the aqueous oxidation of the Si-Si bond of SiH2(OH)-Si(GeH3)3 (a cluster model of SiGe) by H2O2 (3 further explicit waters, etchant at 1 mol/L, multistep oxidation) was studied in r2SCAN-D4/SMD//B3LYP-D4 (remark: this method missed its lab check; in ωB97M-V/SMD it lies below a neighboring minimum, so is no barrier from that side), where its Gibbs energy of the first transition state relative to the separated reactants (Si-O forms and 2 H transfers, 25 °C) equals 63.0 kJ/mol and its Gibbs energy of the second transition state relative to the separated reactants (2 H transfers, 25 °C) equals 63.6 kJ/mol.

the gas-phase reaction ZnH(OEt) → ZnH2 + MeCHO was studied in transition-state theory on PBE0-D3(BJ) (remark: not checked against measurements), where its log10 of the high-pressure rate constant in s⁻¹ (200 °C) equals -2.2, its log10 of the high-pressure rate constant in s⁻¹ (300 °C) equals 0.5 and its log10 of the high-pressure rate constant in s⁻¹ (400 °C) equals 2.5.

Within CCSD(T)//ωB97X-D3(BJ), the fragmentation of an isolated AsH₂(OH) molecule into AsH₂⁻ and OH upon electron attachment (remark: not checked against measurements) is found to have a thermochemical threshold energy at 0 K of 2.05 eV.

K2Au3 (space group Immm) (r2SCAN structure, axes a < b < c) was studied in HSE06, where its mean Fermi velocity equals 11.2 ×10⁵ m/s.

the conversion of adsorbed CH₂CCHCH and adsorbed oxygen into adsorbed CH₂CCHC and adsorbed OH on Ir(111) was studied in r2SCAN+rVV10//rev-vdW-DF2 (remark: the same calculation in rev-vdW-DF2 missed its lab check), where its activation barrier from the separately adsorbed reactants equals 1.45 eV.

A surface Ge atom (bonded to 3 Ge, and to I of the adsorbate; 0.5 Å below the adsorbate-free surface's top heavy atom; one of 2 alike) beside reacted SiH2I2 (split into H2ISi (on Ge) and I (on Ge)) on clean (100) surface of germanium with p(2×2) ordering of buckled dimers (coverage 0.78 per nm²) was studied in r2SCAN+rVV10 (remark: other products may be lower), where its shortest bond length Ge-Ge equals 2.46 Å, its longest bond length Ge-Ge equals 2.52 Å and its bond length Ge-I (to the adsorbate) equals 2.58 Å.

Within B3LYP-D4/C-PCM, the aqueous cleavage of the Ge-N bond of Ge(OH)3-NHGe(OH)3 (a cluster model of the oxidised surface of a nitride of Ge) by H2O2 (keeping its O-O bond) (3 further explicit waters, etchant at 1 mol/L, associative path) (remark: this method missed its lab check) is found to have a Gibbs energy rise at 25 °C (between the two points that set ωB97M-V's barrier) of 46.0 kJ/mol.

Within RPBE, interstitial C at the Σ3 (111)[1-10] symmetric tilt grain boundary in fluorite NiSi2 (one solute atom per 0.88 nm²) (remark: not checked against measurements) is found to have a Rice-Wang change in the work of separation per solute atom (negative if embrittling) (solute at its most stable site on either fracture surface) of -0.22 eV.

The As_Al defect in alpha-aluminium oxide (charge +2, no free-carrier scattering, 1e20 defects/cm³) was studied in PBEsol (partly with r2SCAN force constants) + T-matrix and Boltzmann transport (remark: the same calculation in r2SCAN missed its lab check on dopants that give free carriers; the defect's scattering is probably a little low), where its mean phonon-defect scattering rate (2 THz) equals 0.40 ns⁻¹, its mean phonon-defect scattering rate (3 THz) equals 2.6 ns⁻¹, its mean phonon-defect scattering rate (4 THz) equals 13 ns⁻¹, its mean phonon-defect scattering rate (6 THz) equals 150 ns⁻¹, its mean phonon-defect scattering rate (8 THz) equals 110 ns⁻¹ and its mean phonon-defect scattering rate (12 THz) equals 130 ns⁻¹.

Within transition-state theory on r2SCAN+rVV10, the reaction MoO2Cl2 → MoOCl2* + O* at a full inhibitor layer of acetic acid (bound by AcOH → C2H3O* + O* + ½ H2; 3.9 per nm²) on bare Mo(110) (1.54 nm² cell, gas at 10 Pa) (remark: not checked against measurements; its electronic state is in doubt; the product can fall back, so it assumes a further step that takes 1 s; with estimated vibrations) is found to have a log10 of the net rate per site in s⁻¹, ignoring competing reactions (250 °C) of 4.2, a log10 of the net rate per site in s⁻¹, ignoring competing reactions (400 °C) of 3.8 and a log10 of the net rate per site in s⁻¹, ignoring competing reactions (550 °C) of 1.7.

Within LDA, zinc- and silicon-codoped wurtzite Al₀.₇₅Sc₀.₂₅N, with 2.08% and 2.08% of cation sites occupied, respectively (stress-free, one quasi-random Al34Sc12SiZnN48 cell, single domain) (remark: the same calculation in r2SCAN+rVV10 missed its lab check) is found to have a piezoelectric constant d33 of 17.4 pm/V, a piezoelectric constant d31 of -6.5 pm/V, a piezoelectric constant d15 of -3.1 pm/V and a piezoelectric constant d33,f of a clamped film (along c) of 9.96 pm/V.

Within r²SCAN, the Si_Hf–Si_Hf pair in polar orthorhombic hafnium dioxide (space group #29) (charge 0, C1 symmetry) is found to have a mean distance from Si to 2 O neighbours (for the defect's Si with the shorter distance to its nearest O, 96-site cell) of 1.707 Å, a mean distance from Si to 3 O neighbours (for the defect's Si with the longer distance to its nearest O, 96-site cell) of 1.745 Å and a net spin moment of 0 μB.

Within CCSD(T)//ωB97X-D3(BJ), the gas-phase dissociative electron attachment e⁻ + SiMe3(NHSiMe3) → SiMe2(NHSiMe3) + CH3⁻ (remark: not checked against measurements) is found to have a thermochemical threshold energy at 0 K of 3.88 eV.

Within transition-state theory on rev-vdW-DF2//r2SCAN+rVV10, the reaction N-H* + Ge2H6 → N-GeH3* + GeH4 on a-Si₃N₄ with 4.3 NH₂/nm² and 4.3 NH/nm² (1.16 nm² cell, gas at 10 Pa) (remark: this method missed its lab check on sticking probabilities; its edge-sharing tetrahedra may be unusually reactive; one patch of a glass that a learned potential made; the slab has a lower form) is found to have a Arrhenius activation energy of the reaction from the adsorbed state (250 °C) of 1.33 eV, a log10 of the rate constant of the reaction from the adsorbed state in s⁻¹ (250 °C) of -0.5, a log10 of the reverse rate constant in s⁻¹ (250 °C) of 0.6 and a log10 of the reaction probability per collision (250 °C) of -13.6.

the aqueous cleavage of the Si-O bond of Si(OH)3-OC2H5 (a cluster model of deposited SiO2) by HF2⁻ (3 further explicit waters, etchant at 1 mol/L, associative path) was studied in ωB97M-V/C-PCM//B3LYP-D4 (remark: this method missed its lab check), where its Gibbs energy of the reactant complex relative to the separated reactants (25 °C) equals 8.1 kJ/mol, its Gibbs energy of the first transition state relative to the separated reactants (Si-F forms and H transfer, 25 °C) equals 45.1 kJ/mol, its Gibbs energy of the first intermediate relative to the separated reactants (adduct, 25 °C) equals 31.7 kJ/mol, its Gibbs energy of the second transition state relative to the separated reactants (2 H transfers, 25 °C) equals 48.8 kJ/mol, its Gibbs energy of the second intermediate relative to the separated reactants (adduct, 25 °C) equals 28.1 kJ/mol and its Gibbs energy of the product complex relative to the separated reactants (25 °C) equals -4.2 kJ/mol.

A Ga atom (bonded to 5 O; 3.81 Å from the defect) at an O vacancy (charge +2; the missing O was bonded to 2 Ga and 2 Zn; nearest metals Ga at 2.2 Å, Ga at 2.4 Å, Zn at 2.5 Å, Zn at 2.7 Å and Ga at 3.0 Å) in a-Ga-Zn-O (cation ratio Ga:Zn = 5:1) was studied in LAK on r2SCAN geometries (remark: such values missed their lab check; a learned potential made the glass; includes a lasting rearrangement of the glass), where its quadrupole coupling C_Q of ⁷¹Ga equals -11.1 MHz.

S segregated at the Σ7 (321)[1̄11] symmetric tilt grain boundary in fcc Rh (one solute atom per 0.81 nm²) was studied in PBEsol (remark: only its sign in r2SCAN was checked against measurements; a lower, rearranged form isn't counted), where its Rice-Wang change in the work of separation per solute atom (negative if embrittling) (solute left where the cleavage finds it) equals -1.91 eV.

Within PBEsol on r2SCAN geometries, an extra Rh atom in amorphous HfO2 (charge +1, mean over cells) (remark: not checked against measurements; a learned potential made the glass; an electronic state is unsure; a lower path may be missing) is found to have a barrier to migrate 10 Å from its lowest site of 3.15 eV.

Within RPBE + dilute-defect thermodynamics, Si vacancy in CoSi2 (space group Fm-3m) (remark: the same calculation in r2SCAN missed its lab check on diffusion in compounds) is found to have an effective (Arrhenius) formation energy at 300 °C (stoichiometric crystal) of 2.04 eV, an effective (Arrhenius) formation energy at 300 °C (0.2 at.% excess Co) of 1.73 eV and an effective (Arrhenius) formation energy at 300 °C (0.2 at.% excess Si) of 2.22 eV.

a 3-atom Ru nanocluster on the clean (101̄0) face of wurtzite-type ZnO (lowest form found, unreacted with the surface) was studied in PBEsol (remark: the same calculation in r2SCAN+rVV10 missed its lab check; the flat form isn't level), where its energy per atom relative to the bulk metal equals 3.27 eV and its binding energy per atom against free atoms (positive if bound) equals 4.50 eV.

Ni3 Sn4 (space group #12) (r2SCAN structure, axes b < c < a) was studied in LAK, where its product ρλ of resistivity and mean free path (constant mean free path, from the conductivity's mean over directions) equals 14.5 ×10⁻¹⁶ Ω m².

Sn-doped m-HfO₂ (P21/c), 6.25 cat% Sn (clamped to the polar phase's (111) plane at -2% biaxial strain, in its own lowest orientation, one quasi-random Hf30Sn2O64 cell) was studied in PBEsol (remark: not checked against measurements; the monoclinic phase is strongly distorted), where its mean static permittivity (at fixed strain) equals 20.5, its static permittivity normal to the film (at fixed strain, with its long axis at about 55° to the film's normal, its twofold axis at about 55° to the film's normal and the normal within its acute angle) equals 19.9, its mean optical permittivity equals 4.93, its lowest principal static permittivity (at fixed strain) equals 14.9, its middle principal static permittivity (at fixed strain) equals 20.1 and its highest principal static permittivity (at fixed strain) equals 26.6.

Within transition-state theory on CCSD(T)//PBE0-D3(BJ), the gas-phase reaction SbH3 + NH3 → SbH2(NH2) + H2 (remark: not checked against measurements; the barrier from the reactants' complex may be much higher) is found to have a log10 of the rate per molecule in s⁻¹ under 100 Pa of the co-reactant (200 °C) of -18.1, a log10 of the rate per molecule in s⁻¹ under 100 Pa of the co-reactant (300 °C) of -14.3 and a log10 of the rate per molecule in s⁻¹ under 100 Pa of the co-reactant (400 °C) of -11.6.

An O atom (bonded to 1 In, 1 Ga and 1 Zn; 3.94 Å from the defect) at an O vacancy holding one H (charge +1; as H on metal; the missing O was bonded to 1 In, 2 Ga and 1 Zn; nearest metals Ga at 1.9 Å, Ga at 2.2 Å, In at 2.3 Å, Zn at 2.5 Å and Ga at 3.0 Å) in reduced-density amorphous InGaZnO₄ (ρ = 4.75 g cm⁻³) was studied in LAK on r2SCAN geometries (remark: such values missed their lab check; a learned potential made the glass), where its quadrupole coupling C_Q of ¹⁷O equals 5.78 MHz.

An In atom (neighbours O at 2.08, 2.10, 2.12, 2.18, 2.21 and 2.51 Å; nearest metal Ga at 2.80 Å; 2.24 Å from the defect) at an O vacancy (charge +1; the missing O was bonded to 1 In and 2 Ga; nearest metals Ga at 1.5 Å, Ga at 1.8 Å, In at 2.2 Å, Ga at 3.4 Å and In at 3.4 Å) in amorphous 1:4:1 indium-gallium-zinc oxide was studied in LAK on r2SCAN geometries (remark: a learned potential made the glass; this form is never the stable one in HSE06), where its net s spin on the atom (in its PAW sphere) equals -0.002 electrons, its net p spin on the atom (in its PAW sphere) equals -0.002 electrons and its net d spin on the atom (in its PAW sphere) equals 0.001 electrons.

Within rev-vdW-DF2//r2SCAN+rVV10, tetrakis(dimethylamido)hafnium adsorbed on a full inhibitor layer of benzotriazole (bound by benzotriazole → C6H5N3*; 1.9 per nm²), less one molecule per cell, on bare Ru(0001) surface (1.57 nm² cell) (remark: not checked against measurements) is found to have a molecular adsorption energy (negative if bound) of -1.96 eV.

An O atom (in Cl3H2HfO3Si; bonded to Si and Hf) of the adsorbed product of the step Si-O-H* + HfCl4 → Si-O-HfCl3* + HCl (earlier: SiCl4 binds at O-H and loses Cl as HCl, then H2O replaces the grafted group's Cl with OH, releasing HCl (three times)) on α-cristobalite SiO2(101) with 4.9 single silanols per nm² (coverage 0.61 per nm²) was studied in PBEsol ΔSCF on r2SCAN+rVV10 geometries (remark: its lab check passed, but had no case like this; the product may have lower forms), where its core-level O 1s binding energy (from the vacuum level of the adsorbate-free surface, calibrated to one measured line) equals 537.29 eV and its core-level O 1s binding-energy shift (relative to the substrate's own line) equals -0.65 eV.

an m-HfO₂ (1̄11) slab in vacuum (P21/c, 6 cation layers) (bare, doped with 1 Ba for Hf and 1 O vacancy per 44 Å² cell, dopants in the outermost cation layer) was studied in PBEsol on r2SCAN+rVV10 geometries (remark: not checked against measurements), where its solution energy (taking up rock-salt BaO and giving off monoclinic HfO2) equals -1.125 eV per Ba and its change on doping in the vacuum-level step (face near the dopants minus far face) equals -1.85 eV.

Within ωB97M-V/C-PCM//B3LYP-D4, the aqueous reaction H2O + Ge(OH)2(OGeH3)2 → GeH3(OH) + Ge(OH)3(OGeH3) (undissociated molecules at 1 mol/L in pure water, no explicit solvent) (remark: checked against only a few measurements) is found to have a Gibbs energy of reaction at 25 °C of -4.0 kJ/mol.

Within PBEsol + a Boltzmann size-effect model, L12 TaIr₃ (space group #221) (averaged over orientations, single crystal with fully diffuse surfaces) (remark: not checked against measurements; its bulk resistivity comes from a calculation that missed its lab check) is found to have a thin-film resistivity at 295 K (5 nm thick) of 19.9 μΩ cm, a thin-film resistivity at 295 K (10 nm thick) of 14.3 μΩ cm, a thin-film resistivity at 295 K (20 nm thick) of 11.2 μΩ cm and a thin-film resistivity at 295 K (50 nm thick) of 9.15 μΩ cm.

The Cᵢ–Cᵢ pair in 4H-silicon carbide (4H polytype, charge 0, on the C site with 4 Si at 1.88 to 1.90 Å, atom: C with 2 C at 1.35 to 1.45 Å and 2 Si at 1.75 to 2.16 Å, part of the defect) was studied in r²SCAN, where its Bader charge of C (ground state) equals -0.81 e.

the indium adatom on graphene (unreacted with the surface) was studied in r2SCAN+rVV10 (remark: this method missed its lab check), where its binding energy against the free atom (positive if bound) equals 0.86 eV.